Simulation summary

formula; space group; theory; result
intermetallic CaLaIn2; P4/mmm, No. 123; r²SCAN; "absorption of a small sphere in water (400 to 700 nm) 20 μm²/μm³; absorption of a small sphere in water (700 to 1350 nm) 5.1 μm²/μm³"
rubidium lithium chromium chloride (Rb2LiCrCl6); P-3m1, No. 164; r²SCAN+U+rVV10; computed band gap 3.04 eV
intermetallic VMoCo6; P4/mmm, No. 123; r²SCAN; mean interband ε2 from 800 to 2500 nm 59
LiAg5Br2Cl4; Amm2, No. 38; r²SCAN+rVV10 shifted to the HSE06 gap; "computed onset above band gap 0.50 eV; onset of direct absorption at 10 per μm 4.68 eV; direct absorption at 589 nm 0.00 per μm; efficiency of an ideal solar cell 0.5 μm thick by direct absorption 4.2 %"
lanthanum bismuth telluride (La3BiTe2); P-3m1, No. 164; r²SCAN+rVV10; "states at the Fermi level per eV per atom of its element (La 5d) 0.75; states at the Fermi level per eV per atom of its element (La 4f) 0.17; states at the Fermi level per eV per atom of its element (Bi 6s) 0.003; states at the Fermi level per eV per atom of its element (Bi 6p) 0.083; states at the Fermi level per eV per atom of its element (Te 5s) 0.004; states at the Fermi level per eV per atom of its element (Te 5p) 0.062"
Ca2Eu2BiAsO; I4mm, No. 107; r²SCAN+rVV10; energy of formation -1.87 eV/atom
Ba7Ca3; Amm2; r²SCAN; "mean Bader charge (Ba) 0.28 e; mean Bader charge (Ca) -0.64 e"
CeOCl; P4/nmm; r²SCAN+U; "electrons per atom (filled shells, Cl 3p) 5.4; band centre from the valence band top (filled shells, Cl 3p) -4.57 eV"
bismuth gold tin telluride (BiAuSnTe3); P2_1/m, No. 11; r²SCAN+SOC; "valence spin splitting 0.00 meV; valence spin splitting coefficient α 0.00 eV Å; conduction spin splitting 0.00 meV; conduction spin splitting coefficient α 0.00 eV Å"
lanthanum copper antimonide (La6CuSb2); P-62m, No. 189; r²SCAN+rVV10; computed band gap with spin-orbit coupling 0.00 eV
intermetallic Sc3AgGa; Cmcm, No. 63; r²SCAN; "nearest neighbours (Sc–Ag) 2.90 Å; nearest neighbours (Sc–Ga) 2.91 Å"
AlSbO3; P212121; r²SCAN+rVV10; "bulk over shear modulus 1.54; longitudinal sound speed 3.91 km/s; transverse sound speed 2.31 km/s; mean sound speed 2.56 km/s; Debye temperature 308 K; minimum lattice thermal conductivity 0.78 W/(m K)"
NiHf3S6; R-3; r²SCAN; "log moment slope with log volume 2.28; hydrostatic bulk modulus 70.0 GPa"
lutetium bismuth oxide (LuBi3O6); R-3, No. 148; r²SCAN shifted to the HSE06 gap+SOC; "refractive index at long wavelengths 2.32; electronic permittivity 5.39; refractive index at 589 nm 2.45; birefringence at long wavelengths 0.084; birefringence at 589 nm 0.134; Abbe number 12"
cubic ruthenium ditelluride; -; r²SCAN shifted to the HSE06 gap; "refractive index at long wavelengths 3.95; electronic permittivity 15.6; refractive index at 589 nm 4.93; onset of direct absorption at 1 per μm 1.21 eV; computed onset above band gap 0.47 eV; onset of direct absorption at 10 per μm 2.24 eV"
silver copper oxide (AgCuO2); C2/m, No. 12; r²SCAN; "mean Bader charge (Ag) 0.70 e; mean Bader charge (Cu) 1.25 e; mean Bader charge (O) -0.97 e"